Calculated properties

crystal; symmetry; system; method; remark; result
electrically neutral 180° domain boundary in monolayer PbSnS2 (SnS type) whose upper half holds Sn and S and lower half Pb and S; -; started on a row with a lower metal, two walls per 6 cells; r2SCAN+rVV10; "not checked against measurements; the wall may be at a saddle, and functionals differ widely"; "wall line energy γDW (negative values indicate a preference for stripes) 19.47 meV/Å; max. polar off-centering between DWs divided by the monodomain value 0.92"
Mo; #229; ordered Si-for-Mo substitution (1 per 16 Mo sites), uncharged Mo15Si ordered cell, symmetry Pm-3m, pulled along [100] under uniaxial stress; DFT (r2SCAN); -; "d(Mo–Mo) (most elongated Mo–Mo bond, tensile strain ε = 0%) 3.130 Å; d(Mo–Mo) (most elongated Mo–Mo bond, tensile strain ε = 1%) 3.160 Å; d(Mo–Mo) (most elongated Mo–Mo bond, tensile strain ε = 2.5%) 3.206 Å; d(Mo–Mo) (most elongated Mo–Mo bond, tensile strain ε = 5%) 3.281 Å; d(Mo–Mo) (most elongated Mo–Mo bond, tensile strain ε = 7.5%) 3.358 Å; d(Mo–Mo) (most elongated Mo–Mo bond, tensile strain ε = 10%) 3.437 Å"
additional ruthenium atom in the amorphous As2Se3 matrix; -; EF at midgap; PBEsol on r2SCAN geometries; "the same calculation in r2SCAN missed its lab check; a learned potential made the glass; charge or spin leaves the guest in some cells; the guest binds to a flaw of the glass in some cells; this method may prefer other sites"; energetically favored charge state 0.00 e
cubic HfC (hafnium carbide); #225; Ni-on-C substitution (NiC), chemical-potential range limited by precipitation of the pure elements or by vacancies forming spontaneously, without other compounds as competing phases; DFT (r2SCAN); not checked against measurements; "solution energy of Ni under Hf-rich conditions, relative to bulk Ni 2.21 eV; solution energy of Ni under C-rich conditions, relative to bulk Ni 3.66 eV"
amorphous indium-gallium oxide (2:1 In:Ga); -; "Ga atom (bonded to 5 O; 3.63 Å from the defect) at an O vacancy holding one H (charge -1; as H on metal; the missing O was bonded to 2 In and 1 Ga; nearest metals Ga at 1.6 Å, In at 1.9 Å, In at 2.4 Å, In at 3.1 Å and Ga at 3.1 Å)"; LAK on r2SCAN geometries; "such values missed their lab check; a learned potential made the glass; metals trap two of the electrons, and in HSE06 such forms are almost never as stable as charge +1; the sign means little, as η is near 1"; ⁷¹Ga quadrupole coupling C_Q (eQV_zz/h) 21.8 MHz
bare Pt(111); -; Cl atom (bonded to 3 Pt of the surface) of the adsorbed product of the step TiCl4 → TiCl3* + Cl*, coverage 0.94 per nm²; r2SCAN+rVV10; "the program warned about the relaxation's electronic state; the product may have lower forms"; "shortest adsorbate–surface Cl–Pt distance 2.45 Å; maximum Cl–Pt bond distance to the substrate 2.48 Å; height relative to the topmost heavy atom of the surface before adsorption 1.8 Å"
reaction of HBr with AlCl2(PH2)(H2O) in water to give PH3 and AlBrCl2(H2O); -; 1 molar in pure water, molecules treated as undissociated, explicit solvent omitted; LC-ωPBE-D3(BJ)/SMD//B3LYP-D4; checked against only a few measurements; Gibbs free energy of reaction at 25 °C -110.1 kJ mol⁻¹
trigonal Ta2C (tantalum carbide); #164; interstitial Ge (Ge_i) diffusion; DFT (r2SCAN); -; "q_Bader(Ge) at the transition state -1.15 e; μ(Ge) at the transition state 0 μB; transition-state relaxation volume 23.8 Å³; d_min(Ge-Ta) at the TS 2.16 Å"
gaseous SiH3(NHMe); -; name: (methylamino)silane; binary-encounter-Bethe (BEB) theory on Hartree-Fock orbitals with an ωB97M-V threshold; this method missed its lab check; peak total electron-impact ionisation cross-section 9.40 Å²
rutile GeO2; -; vanadium-on-Ge substitution, charge 0, spin 1/2, about D2h symmetry, nucleus: O with 2 Ge at 1.88 Å and 1 V at 1.92 Å, 1.92 Å from the atom with the most spin, mean of 2 alike; DD-PBE0 on HSE06 geometries; -; "Fermi contact hyperfine coupling a_iso of ¹⁷O 4.41 MHz; anisotropic part b of the ¹⁷O hyperfine interaction (A∥ = a_iso + 2b) 0.79 MHz; ¹⁷O NQCC 6.20 MHz; spin-up minus spin-down electron count in the atom's Voronoi cell -0.013 electrons"
Mn grain-boundary diffusion in the (11-21)[1-100] symmetric tilt GB of HCP Ru; -; -; DFT-PBEsol; the same calculation in r2SCAN missed its lab check; "relative stability of substitutional Mn (energy above the lowest-energy Mn state there) 0.00 eV; E(Mn_Ru + V_Ru pair) − E(most stable Mn state there) 2.03 eV"
monoclinic InGaZnO4 (indium gallium zinc oxide); #10; pair made of a W-on-In substitution and an O interstitial (W_In–O_i), cation-ordered model, 6-fold O-coordinated In site, mean neighbour distance 2.19 Å, spin moment 1 μB at charge +2 and 0 μB at charge +1, higher-energy local minimum at charge +1; HSE06 + one-dimensional multiphonon theory; "one charge is never the lowest (negative U); other routes probably dominate; such values missed their lab check badly, and real capture can be far faster"; "electron capture cross-section σn at 300 K via direct multiphonon emission, defect charge q = +2 before capture 2.6e-16 cm²; electron capture cross-section σn at 150 K via direct multiphonon emission, defect charge q = +2 before capture 2.7e-16 cm²; electron capture cross-section σn at 450 K via direct multiphonon emission, defect charge q = +2 before capture 2.4e-16 cm²; nonradiative electron capture coefficient at 300 K, direct multiphonon emission, for a center initially in charge state +2 6e-09 cm³/s; activation energy of the electron capture cross-section near 300 K, charge state +2 0.00 eV; direct NMP hole capture cross section, 300 K, charge state +1 7.3e-20 cm²"